Calculated properties

* Ta2O5 [No. 59], at 10 GPa: HSE06 longest distance from Ta to its first shell of neighbours 2.169 Å, change in volume -3.914 %